First-principles data

ScInN2 (P4/mmm) by PET-OMAD-S (machine-learned potential) => formation energy per atom -0.90 eV per atom
Ti2ZrS6 (P-3m1) by MACE-MPA-0+D3(BJ) (machine-learned potential) => formation energy per atom -1.45 eV per atom
MoTiN2 (R-3m) by PBE => average volume per atom 9.9 Å3/atom
InAlS3 (R-3) by SevenNet-0 (machine-learned potential) => lowest optical phonon frequency at Γ (imaginary shown as negative) 44.29 cm⁻¹